First-principles data

monoclinic BaSi7N10 (Pc)
functional: r²SCAN
bulk modulus K: 177 GPa

Cr6Ni16Si7 (Fm-3m)
functional: PBEsol+DMFT at 600 K with a fixed double counting
relative DMFT spectral weight of the magnetic ions at the poorer gap edge (taken as 0 for no gap or a gap set by a wide band): 0.00 %

CdAlSbTe (Pmm2)
functional: r²SCAN
magnetization M: 0.00 μB/atom

rhombohedral BaMnF6 (R-3m)
functional: derived from the RPA on the spins' coupling (on r²SCAN+U's orbitals)
remark: too small to rank the orders
absolute total-energy difference between ferromagnetic order and the most favorable alternative spin ordering in the random-phase approximation: 0.3 meV per magnetic atom

Ca4Ti4O11 (P1), (010) surface
functional: r²SCAN
surface formation energy: 1.09 J m-2

monoclinic Al2VO5 (C2/c)
functional: r²SCAN+U+rVV10
modulus of rigidity: 137 GPa
Young's modulus: 344 GPa

cubic GeF4 (I-43m)
functional: r²SCAN+rVV10
E_f: -2.55 eV/atom

rhombohedral BiMg2FeO6 (R3)
functional: HSE06
calculated VBM–CBM gap: 2.51 eV

cubic Co4Ga3Ge (Im-3m)
functional: r²SCAN
remark: the magnetic order is undecided
magnetization M: 0.00 μB/atom

tetragonal Ti2CN (P4/mmm)
functional: r²SCAN
magnetization M: 0.00 μB/atom

tetragonal Si2H2S3 (P-421c)
functional: DD-r²SCANH
DD-r²SCANH Eg(min. direct) − Eg(fundamental): 0.00 eV

scheelite-type BaWO4 (I41/a)
functional: HSE06
magnetization M: 0.00 μB/atom

orthorhombic Ti2NbSi (Cmcm)
functional: r²SCAN+DMFT at 600 K with a fixed double counting
relative DMFT spectral weight of the magnetic ions at the poorer gap edge (taken as 0 for no gap or a gap set by a wide band): 0.00 %

orthorhombic Mg6Ge2Si (Immm)
functional: r²SCAN
reaction energy for release of solid Mg: 0.31 eV per Mg atom
first-step mass loss due to Mg release: 15.2 %

triclinic SrCaAl2Si2N6 (P1)
functional: AFQMC on cohesion (against r²SCAN)
ΔE_coh (AFQMC − DFT): 0.00 eV/atom

orthorhombic La2CoO4
functional: r²SCAN+U
bulk modulus K: 135 GPa